Computed values

Within PW6B95-D3(BJ)//ωB97X-D3(BJ), the gas-phase formation of GaH(CH₃)₂ and GeH₃CH₃ from Ga(CH₃)₃ and GeH₄ via ligand exchange (remark: not checked against measurements) is found to have a ΔrH(298 K) of 4.8 kJ mol⁻¹.

An In atom (neighbours O at 2.11, 2.15, 2.21, 2.26 and 2.26 Å; H at 1.85 Å; nearest metal Ga at 3.01 Å; 1.85 Å from the defect) at an O vacancy holding one H (charge -1; as H on metal; the missing O was bonded to 2 In and 1 Ga; nearest metals In at 1.9 Å, In at 2.0 Å, Ga at 2.8 Å, In at 3.4 Å and In at 3.4 Å) in a-In-Ga-O (cation ratio In:Ga = 2:1) was studied in LAK on r²SCAN geometries (remark: such values missed their lab check, which had only other elements; a learned potential made the glass; it may ionize in a larger cell; metals trap two of the electrons, and in HSE06 such forms are almost never as stable as charge +1; includes a lasting rearrangement of the glass), where its ¹¹⁵In C_Q equals 225 MHz and its EFG asymmetry parameter η equals 0.44.

Within LAK on r²SCAN geometries, an O atom (bonded to 1 In and 2 Ga; 2.59 Å from the defect) at an O vacancy with one H 3.4 Å away (charge -1; as H on metal; the missing O was bonded to 2 Ga and 2 Zn; the metals nearest to the vacant site are Zn at 1.3 Å, Zn at 1.6 Å, Ga at 2.3 Å, In at 2.8 Å and Ga at 3.2 Å) in amorphous InGaZnO4 (cooled at 3 K/ps) (remark: such values missed their lab check; a learned potential made the glass; it may ionize in a larger cell; metals trap two of the electrons, and in HSE06 such forms are almost never as stable as charge +1) is found to have a C_Q(¹⁷O) of 4.58 MHz.

Within r²SCAN ΔSCF, a Zn atom (neighbours O at 1.97, 1.98 and 2.12 Å; H at 1.63 Å; nearest metal Zn at 2.93 Å; 1.63 Å from the defect) at interstitial H (charge -1; as H on metal; nearest metals Zn at 1.6 Å, Zn at 1.7 Å, Zn at 2.8 Å, Zn at 3.1 Å and Zn at 3.2 Å) in a-In-Zn-O (cation ratio In:Zn = 1:3) (remark: not checked against measurements; a learned potential made the glass; usually not the lowest form at this charge; includes a lasting rearrangement of the glass; without the cell's charged background, about 0.2 eV higher per unit of positive charge) is found to have a Zn 2p binding energy relative to the average for zinc in the defect-free film of 0.34 eV.

Within optB88-vdW//rev-vdW-DF2, the reaction Rh(EtCp)(cod)* + H* → Rh(cod)* + EtCpH* on Rh(100) (EtCpH: 1-ethylcyclopentadiene, cod: 1,5-cyclooctadiene) (remark: this method puts whole depositions too far uphill; an adsorbed state has a lower form, perhaps behind a barrier) is found to have a reaction energy with each species adsorbed separately of -1.86 eV.

Mg_Cu substitution at the (112)[1-10] STGB in θ-CuAl₂ (with 1.21 solute atoms per square nanometre) was studied in PBEsol (remark: not checked against measurements; may include another fault beside the boundary; a lower structure may exist), where its minimum E_seg with respect to an equivalent bulk CuAl₂ site (negative if bound) equals -0.94 eV.

Sodium incorporated on the aluminum sublattice in wurtzite aluminum nitride (P6₃mc) (spin magnetic moments of 3 and 2 μB in charge states +1 and 0, respectively) was studied in r2SCAN (remark: the spin is unsure; such values missed their lab check), where its emission FWHM at 0 K for electron capture in charge state +1 equals 0.40 eV.

an excess Ni atom in BPSG with B:P:Si = 3:2:14 (q = +1, midgap Fermi level, mean over the most stable site in each supercell) was studied in PBEsol on r²SCAN geometries (remark: not checked against measurements; the glass is a bond-switching model), where its solution energy relative to bulk Ni equals 2.27 eV and its insertion energy relative to an isolated Ni atom equals -3.19 eV.